Task: estimate the DFT-PBEsol result for ordered Sc₀.₆In₀.₄N in R3̄m, #166.
Answer: energy of formation -1.2 eV/atom

Q: What does PW91 give for NbMoN2 in P-3m1 (-2% uniaxial strain along [0001])?
A: The density of states within about 0.2 eV of the Fermi level is 0.381 states/eV per atom.